First-principles data

formula	system	functional	remark	result
dried a-SiO₂ with strained, exposed Si atoms and 1.4 free OH groups per nm²	C atom (in C3H7Cl2Si; bonded to 2 H, C and Si) of reacted Si(nPr)Cl3 (split into C3H7Cl2Si (on O) and Cl (on Si)), coverage 0.69 × 10¹⁴ cm⁻²	r2SCAN ΔSCF on r2SCAN+rVV10 geometries	its lab check passed, but had no case like this; one small patch, and a learned potential made the glass; the surface is metastable, as it has a lower form; other products may be lower	core-level C 1s binding energy (from the vacuum level of the adsorbate-free surface, calibrated to one measured line) 290.11 eV
Ru(0001) surface with a 1/4 ML p(2×2) oxygen adlayer in hcp hollow sites	C atom (in C8H10O2Ru; bonded to 2 H, C and Ru; one of 2 alike) of the adsorbed product of the step Ru(dmbd)(CO)3 → Ru(dmbd)(CO)2* + CO* (dmbd = 2,3-dimethylbutadiene), coverage 0.99 × 10¹⁴ cm⁻²	PBEsol ΔSCF on r2SCAN+rVV10 geometries	its lab check passed, but had no case like this; the product may have lower forms	core-level C 1s binding energy (from the Fermi level, calibrated to one measured line) 283.60 eV
hydroxylated monoclinic HfO₂ (1̄11) facet with 2.3 terminal OH and 2.3 μ-OH groups per nm²	C atom (bonded to 3 H and In, and to Hf of the surface) of intact adsorbed InMe3, coverage 0.76 × 10¹⁴ cm⁻²	HSE06 ΔSCF on r2SCAN+rVV10 geometries	its lab check passed, but had no case like this	core-level C 1s binding energy (from the vacuum level of the adsorbate-free surface, calibrated to one measured line) 288.51 eV
half-monolayer (2×1) phase of O in triply coordinated sites on Mo(110)	C atom (bonded to 3 H and N; C-N 1.45 Å) of intact adsorbed HfCp(NMe2)3, coverage 0.89 × 10¹⁴ cm⁻²	PBEsol ΔSCF on r2SCAN+rVV10 geometries	its lab check passed, but had no case like this; at best metastable, as a reacted form is lower; the hole is probably overscreened in this small cell	core-level C 1s binding energy (from the Fermi level, calibrated to one measured line) 285.10 eV